Crystal  Case  Method  Remark  Result
bare monoclinic HfO2(-111)  surface Hf atom (bonded to 6 O, and to Cl of the adsorbate; 1.3 Å below the adsorbate-free surface's top heavy atom; one of 3 alike) beside the adsorbed product of the step TiCl3* → TiCl2* + Cl* (earlier: TiCl4 dissociates at its bond to Cl), coverage 0.76 per nm²  r2SCAN ΔSCF on r2SCAN+rVV10 geometries  its lab check passed, but had no case like this; its calibration, in a metal, may not carry over; the product may have lower forms; less sure for a transition metal in a compound  binding energy Eb of the hafnium 4f7/2 level with respect to the vacuum level of the surface without adsorbates (calibrated to one measured line) 21.85 eV
amorphous SiO2 with 1.4 free OH per nm²  etch step (*O)Si(OH)3 + H2O(g) → *OH + Si(OH)4(g) (H2O breaking the last Si-O back bond; once the site has reacted with 2 H2O), at the Si that starts bonded to O at 1.62, O at 1.63, O at 1.63 and O at 1.64 Å, whose 1.64 Å bond breaks, 1.45 nm² cell  transition-state theory on HSE06-D3(BJ)//r2SCAN+rVV10  r2SCAN+rVV10 missed its lab check on barriers; a higher saddle may lie on the way; one patch of a glass that a learned potential made; one site of one small amorphous model; the barrier may be largely the molecule's release from another site; the products lie above the transition state; the surface is metastable, as it has a lower form  log10(r/s⁻¹) for barrier crossing per vacant site from the gas at 1 Torr and 250 °C -6.2; log10(r/s⁻¹) for barrier crossing per vacant site from the gas at 1 Torr and 600 °C -3.0; log10(k/s⁻¹) for barrier crossing from the adsorbed state at 25 °C -19.7; log10(k/s⁻¹) for barrier crossing from the adsorbed state at 250 °C -5.5; log10(k/s⁻¹) for barrier crossing from the adsorbed state at 600 °C 2.1